Calculated properties

compound, system, theory, remark, log10 of the desorption rate constant in s⁻¹ (200 °C), log10 of the desorption rate constant in s⁻¹ (300 °C), log10 of the desorption rate constant in s⁻¹ (400 °C)
CH3OH on Al/Ru-terminated RuAl(110), -, detailed balance with unit sticking on r2SCAN+rVV10//rev-vdW-DF2, the same calculation in rev-vdW-DF2 missed its lab check on binding energies; the slab's lower magnetic state isn't used, 8.0, 9.3, 10.2
Cu(iPr-amd) adsorbed on Al/Cu-terminated η2-CuAl(001) (axes b < c < a), "iPr-amd: N,N'-diisopropylacetamidinate", detailed balance with unit sticking on rev-vdW-DF2, this method missed its lab check on binding energies, -24.9, -17.2, -11.7
NiCl2 adspecies on the Al termination of NiAl(100), -, detailed balance with unit sticking on optB88-vdW//rev-vdW-DF2, the same calculation in rev-vdW-DF2 missed its lab check on binding energies, -41.2, -31.0, -23.9